- clean α-Al2O3(0001), surface Al atom (bonded to 3 O and H; 0.4 Å above the adsorbate-free surface's top heavy atom) beside intact adsorbed SiHCl3, θ = 0.73 nm⁻²: PBEsol ΔSCF on r2SCAN+rVV10 geometries (remark: its lab check passed, but had no case like this; its calibration, in a metal, may not carry over; at best metastable, as a reacted form is lower; a bond of the surface opens) Al 2p3/2 binding energy (referenced to the vacuum level of the adsorbate-free surface, calibrated to one measured line) 78.87 eV